First-principles data

r2SCAN meta-GGA gives La2OSeF2 (R-3m) (at 300 K) a single-grain lattice thermal conductivity κ_l (a axis, 100 nm grain) of 3.2 W/(m·K), a grain-interior phonon thermal conductivity parallel to b at 100 nm grain size of 3.2 W/(m·K) and a lattice thermal conductivity along the c axis within a single 100 nm grain of 1.6 W/(m·K).

r2SCAN meta-GGA predicts that NaTbP2S6 (P-1) (at 300 K) has a single-grain lattice thermal conductivity κ_l (a axis, 100 nm grain) of 0.64 W/(m·K), a grain-interior phonon thermal conductivity parallel to b at 100 nm grain size of 0.68 W/(m·K) and a lattice thermal conductivity along the c axis within a single 100 nm grain of 0.76 W/(m·K).

r²SCAN+U gives SrMnGe2O6 (C2/c) (at 300 K) a single-grain lattice thermal conductivity κ_l (a axis, 100 nm grain) of 3.1 W/(m·K), a grain-interior phonon thermal conductivity parallel to b at 100 nm grain size of 2.7 W/(m·K) and a lattice thermal conductivity along the c axis within a single 100 nm grain of 3.7 W/(m·K).

r²SCAN+U predicts that FeAuF6 (R-3) (at 300 K) has a single-grain lattice thermal conductivity κ_l (a axis, 100 nm grain) of 4.0 W/(m·K), a grain-interior phonon thermal conductivity parallel to b at 100 nm grain size of 4.0 W/(m·K) and a lattice thermal conductivity along the c axis within a single 100 nm grain of 5.6 W/(m·K).

r²SCAN+U+rVV10 predicts that VF4 (P2_1/c) (T = 300 K) has a single-grain lattice thermal conductivity κ_l (a axis, 100 nm grain) of 1.5 W/(m·K), a grain-interior phonon thermal conductivity parallel to b at 100 nm grain size of 2.6 W/(m·K) and a lattice thermal conductivity along the c axis within a single 100 nm grain of 3.6 W/(m·K).

r²SCAN+rVV10 gives AlHg2CuTe4 (Pmn2_1) (T = 300 K) a single-grain lattice thermal conductivity κ_l (a axis, 100 nm grain) of 0.93 W/(m·K), a grain-interior phonon thermal conductivity parallel to b at 100 nm grain size of 0.49 W/(m·K) and a lattice thermal conductivity along the c axis within a single 100 nm grain of 0.58 W/(m·K).

r²SCAN+U predicts that MnLiPO4 (Cmcm) (T = 300 K) has a single-grain lattice thermal conductivity κ_l (a axis, 100 nm grain) of 5.0 W/(m·K), a grain-interior phonon thermal conductivity parallel to b at 100 nm grain size of 3.8 W/(m·K) and a lattice thermal conductivity along the c axis within a single 100 nm grain of 4.9 W/(m·K).

r²SCAN+U+rVV10 predicts that Cs3Mo2Cl9 (P63/mmc) (at 300 K) has a single-grain lattice thermal conductivity κ_l (a axis, 100 nm grain) of 0.50 W/(m·K), a grain-interior phonon thermal conductivity parallel to b at 100 nm grain size of 0.50 W/(m·K) and a lattice thermal conductivity along the c axis within a single 100 nm grain of 0.48 W/(m·K).

r2SCAN meta-GGA predicts that RuCaO4 (Pbcn) (T = 300 K) has a single-grain lattice thermal conductivity κ_l (a axis, 100 nm grain) of 2.1 W/(m·K), a grain-interior phonon thermal conductivity parallel to b at 100 nm grain size of 1.6 W/(m·K) and a lattice thermal conductivity along the c axis within a single 100 nm grain of 3.0 W/(m·K).

r²SCAN+U gives VMnO3 (P-1) (T = 300 K) a single-grain lattice thermal conductivity κ_l (a axis, 100 nm grain) of 5.8 W/(m·K), a grain-interior phonon thermal conductivity parallel to b at 100 nm grain size of 5.7 W/(m·K) and a lattice thermal conductivity along the c axis within a single 100 nm grain of 5.0 W/(m·K).

r²SCAN+rVV10 gives La2SrTe4 (I-42d) (T = 300 K) a single-grain lattice thermal conductivity κ_l (a axis, 100 nm grain) of 1.1 W/(m·K), a grain-interior phonon thermal conductivity parallel to b at 100 nm grain size of 1.1 W/(m·K) and a lattice thermal conductivity along the c axis within a single 100 nm grain of 1.1 W/(m·K).

r²SCAN+rVV10 gives Rb2MoO2S2 (C2/c) (at 300 K) a single-grain lattice thermal conductivity κ_l (a axis, 100 nm grain) of 0.85 W/(m·K), a grain-interior phonon thermal conductivity parallel to b at 100 nm grain size of 0.83 W/(m·K) and a lattice thermal conductivity along the c axis within a single 100 nm grain of 0.74 W/(m·K).

r2SCAN meta-GGA predicts that SnFeCu2S4 (I-42m) (T = 300 K) has a single-grain lattice thermal conductivity κ_l (a axis, 100 nm grain) of 3.8 W/(m·K), a grain-interior phonon thermal conductivity parallel to b at 100 nm grain size of 3.8 W/(m·K) and a lattice thermal conductivity along the c axis within a single 100 nm grain of 3.5 W/(m·K).

r²SCAN+U gives TaCoSr4O8 (Cmmm) (T = 600 K) a single-grain lattice thermal conductivity κ_l (a axis, 100 nm grain) of 2.9 W/(m·K), a grain-interior phonon thermal conductivity parallel to b at 100 nm grain size of 2.3 W/(m·K) and a lattice thermal conductivity along the c axis within a single 100 nm grain of 2.8 W/(m·K).

r2SCAN meta-GGA gives ScTlS2 (P6_3/mmc) (T = 300 K) a single-grain lattice thermal conductivity κ_l (a axis, 100 nm grain) of 2.5 W/(m·K), a grain-interior phonon thermal conductivity parallel to b at 100 nm grain size of 2.5 W/(m·K) and a lattice thermal conductivity along the c axis within a single 100 nm grain of 0.71 W/(m·K).

r²SCAN+rVV10 gives SnMnCu2Te4 (I-42m) (T = 300 K) a single-grain lattice thermal conductivity κ_l (a axis, 100 nm grain) of 3.2 W/(m·K), a grain-interior phonon thermal conductivity parallel to b at 100 nm grain size of 3.2 W/(m·K) and a lattice thermal conductivity along the c axis within a single 100 nm grain of 2.5 W/(m·K).

r²SCAN+rVV10 predicts that InRb3S3 (C2/m) (T = 300 K) has a single-grain lattice thermal conductivity κ_l (a axis, 100 nm grain) of 0.68 W/(m·K), a grain-interior phonon thermal conductivity parallel to b at 100 nm grain size of 0.46 W/(m·K) and a lattice thermal conductivity along the c axis within a single 100 nm grain of 0.58 W/(m·K).

r²SCAN+U gives FeNiMg30O32 (P4/mmm) (T = 300 K) a single-grain lattice thermal conductivity κ_l (a axis, 100 nm grain) of 13 W/(m·K), a grain-interior phonon thermal conductivity parallel to b at 100 nm grain size of 13 W/(m·K) and a lattice thermal conductivity along the c axis within a single 100 nm grain of 14 W/(m·K).

r2SCAN meta-GGA gives MgSb2O4 (P4_2/mbc) (T = 300 K) a single-grain lattice thermal conductivity κ_l (a axis, 100 nm grain) of 2.6 W/(m·K), a grain-interior phonon thermal conductivity parallel to b at 100 nm grain size of 2.6 W/(m·K) and a lattice thermal conductivity along the c axis within a single 100 nm grain of 4.5 W/(m·K).

r2SCAN meta-GGA gives La13Gd3O24 (C2) (at 600 K) a single-grain lattice thermal conductivity κ_l (a axis, 100 nm grain) of 2.3 W/(m·K), a grain-interior phonon thermal conductivity parallel to b at 100 nm grain size of 2.4 W/(m·K) and a lattice thermal conductivity along the c axis within a single 100 nm grain of 2.4 W/(m·K).

r²SCAN+rVV10 gives GaNaTe2 (I4/mcm) (T = 300 K) a single-grain lattice thermal conductivity κ_l (a axis, 100 nm grain) of 0.50 W/(m·K), a grain-interior phonon thermal conductivity parallel to b at 100 nm grain size of 0.50 W/(m·K) and a lattice thermal conductivity along the c axis within a single 100 nm grain of 1.8 W/(m·K).

r²SCAN+rVV10 predicts that Sc2Te3 (P-31c) (T = 600 K) has a single-grain lattice thermal conductivity κ_l (a axis, 100 nm grain) of 1.4 W/(m·K), a grain-interior phonon thermal conductivity parallel to b at 100 nm grain size of 1.4 W/(m·K) and a lattice thermal conductivity along the c axis within a single 100 nm grain of 1.1 W/(m·K).

r2SCAN meta-GGA predicts that HgP2 (Pna2_1) (T = 600 K) has a single-grain lattice thermal conductivity κ_l (a axis, 100 nm grain) of 0.55 W/(m·K), a grain-interior phonon thermal conductivity parallel to b at 100 nm grain size of 0.45 W/(m·K) and a lattice thermal conductivity along the c axis within a single 100 nm grain of 0.85 W/(m·K).

r2SCAN meta-GGA predicts that CdZnSeS (R3m) (at 300 K) has a single-grain lattice thermal conductivity κ_l (a axis, 100 nm grain) of 3.0 W/(m·K), a grain-interior phonon thermal conductivity parallel to b at 100 nm grain size of 3.0 W/(m·K) and a lattice thermal conductivity along the c axis within a single 100 nm grain of 2.5 W/(m·K).